Calculated properties

crystal	space group	case	functional	remark	result
CuBO2	I-42d	(110) surface, 15.2 Å film	HSE06	-	specific surface energy 0.40 J/m2
palladium nickel antimonide Pd₂NiSb₆	P3̄1m	(101̄0) surface plane, film 5.7 angstroms in thickness	PBEsol	-	work function φ 4.46 eV
Pb₂S₃Se₃Sn₄	P3̄m1	(101̄0) surface plane, film 10.8 angstroms in thickness	HSE06	-	calculated band gap E_g 0.74 eV
titanium iridium germanide Ti₂IrGe₂	C2/m	As_{Ge} (4-fold site), 1/12 substitution	r2SCAN	-	substitution energy 0.09 eV
B20 chromium monogermanide	-	(001) surface plane, film 9.4 angstroms in thickness	r2SCAN	doubtful	work function φ 4.26 eV
Ca-Hf-Ir compound CaHf₂Ir₂	I4/mmm	(100) surface plane, film 6.6 angstroms in thickness	optB86b-vdW	doubtful: it includes the strain energy of another functional's geometry	specific surface energy 1.83 J/m2
NbMoSn2S8	Pmm2	neutral Nb-on-Sn antisite (site 2 of 2), 24-atom cell, from the pure elements	MS0	doubtful: it includes the strain energy of another functional's geometry	defect formation enthalpy ΔH_f -2.87 eV
potassium scandium titanium oxide KScTi₂O₆	C2/c	Sn_{Sc}, 1/4 substitution	LDA	-	net μ_spin per cell 1 μB; highest spin moment of any atom 0.564 μB
Mn2TiS4	C2/m	(010) surface, 4.9 Å film	PBEsol	-	net spin moment 0.76 μ_B/atom
NaBa2O6I	Fm-3m	(110) surface, 11.7 Å film	vdW-DF3-opt1	-	calculated band gap E_g 2.43 eV
nickel aluminum phosphide Ni₂AlP	P2₁/c	(010) surface plane, film 10.9 angstroms in thickness	r2SCAN	-	work function φ 4.78 eV
Hf2TiRu2NiGa2Al	Pm	-	r2SCAN	-	heat of formation -0.66 eV per atom
PPt₃Se₄Y₈	R3̄m	Pb_{Pt}, 1/6 substitution	r2SCAN	-	density of states N(E) averaged over approximately E_F ± 0.4 eV 0.572 states/eV per atom
GaAl2As3	Cmc21	neutral As vacancy (next to 3 Al and 1 Ga), 72-atom cell, from the pure elements	BEEF-vdW	doubtful: it includes the strain energy of another functional's geometry	defect formation enthalpy ΔH_f 3.37 eV
scandium platinum silicide ScPt₂Si₂	P4/nmm	(100) surface plane, film 5.8 angstroms in thickness	PET-OMat-S (machine-learned potential)	-	specific surface energy 1.38 J/m2
Ba4Ta2O9	P63/m	Se substituting for O (4-fold site), 1 in 18	PBEsol	-	substitution energy 2.62 eV
Ba-Mg-Au-Ag compound BaMg₂AuAg	I4mm	K_{Ba}, 1/5 substitution	HSE06	-	density of states N(E) averaged over approximately E_F ± 0.4 eV 0.437 states/eV per atom
Co-Pt-Ni-Al compound Co₂Pt₂NiAl	P4mm	(110) surface plane, film 7.6 angstroms in thickness	HSE06	-	calculated band gap E_g 0.00 eV
Ca2Zn4GeSi3	P-4m2	neutral Ca vacancy, 30-atom cell, from the pure elements	PBEsol	-	defect formation enthalpy ΔH_f 2.81 eV
Ir-Rh compound Ir₇Rh₂	P3̄1m	(101̄0) surface plane, film 8.1 angstroms in thickness	HSE06	doubtful	density of states N(E) averaged over approximately E_F ± 0.2 eV 0.826 states/eV per atom
Zr8Cu	I4/mmm	(100) surface, 18.9 Å film	HSE06	doubtful: it includes the strain energy of another functional's geometry	specific surface energy 1.82 J/m2
calcium bismuth oxide CaBi₂O₄	C2/m	(001) surface plane, film 18.3 angstroms in thickness	LDA	-	ionization potential (IP) 5.86 eV
hafnium zirconium titanium nitride Hf₂ZrTiN₄	P3m1	(112̄0) surface plane, film 4.6 angstroms in thickness	r2SCAN	-	specific surface energy 2.61 J/m2
MoS₃SeW	-	As_{S} (site 2 of 3) in a sheet, x_As = 16.7%	PBEsol	doubtful	work function φ 5.42 eV
scandium tin oxide Sc₃SnO	P4/mbm	(100) surface plane, film 12.3 angstroms in thickness	r2SCAN+rVV10	-	work function φ 2.79 eV
LaScTi2O6	R3	-	MACE-MPA-0 (machine-learned potential)	-	Hill shear modulus 52.21 GPa; Hill-averaged Young's modulus 139.9 GPa; elastic stiffness constant C11 234.2 GPa; elastic stiffness constant C12 108.7 GPa; elastic stiffness constant C13 109.7 GPa; elastic stiffness constant C33 191.5 GPa
yttrium indium telluride Y₁₀In₃Te₃	P6̄2m	In_{Y}⁰ (next to 2 In, 3 Te and 10 Y), 32 atoms per supercell	PBEsol	-	density of states N(E) averaged over approximately E_F ± 0.4 eV 0.765 states/eV per atom
SrMgAg	-	(100) film, about 8 Å thick (on the ordered crystal's own axes)	LDA	doubtful	density of states N(E) averaged over approximately E_F ± 0.2 eV 0.605 states/eV per atom
Sc5Ru4Ga	P4/mmm	neutral Ru vacancy (site 2 of 2), 40-atom cell, from the pure elements	OFR2	doubtful: it includes the strain energy of another functional's geometry	defect formation enthalpy ΔH_f 1.14 eV
nickel rhodium fluoride NiRhF₆	R3̄	(101̄0) surface plane, film 5.7 angstroms in thickness	PBEsol	-	density of states N(E) averaged over approximately E_F ± 0.2 eV 0.706 states/eV per atom; spin polarization P close to the Fermi level -89.06 %; highest spin moment of any atom 1.735 μB
potassium gold cobalt oxide K₂AuCoO₄	Amm2	(010) surface plane, film 6.6 angstroms in thickness	r2SCAN	-	specific surface energy 0.27 J/m2
Ta-Nb-Cu-Al compound TaNbCu₂Al₂	Amm2	Nb_{Al}⁰ (next to 2 Al, 4 Cu, 3 Nb and 3 Ta), 36 atoms per supercell	r2SCAN	-	mean outward displacement of first-shell atoms from the defect site 0.026 Å; maximum change in position of a host atom 0.086 Å